At the RPBE on rescaled r2SCAN geometries level, cleavage through a sheet of Au on Rh sites in the (111) plane of Rh (Fm-3m) (4.0 Au per nm² or 1 per 4 primitive cells of the plane, neutral cell, cut between atomic planes 2.19 Å apart) (remark: the same calculation in r2SCAN missed its lab check; may be of another magnetic state) shows a segregation energy per Au atom from the bulk to the relaxed fracture surface (negative for an embrittler) of -1.05 eV and a relaxed (W_sep − W_sep,pure)/W_sep,pure of -17.8 %.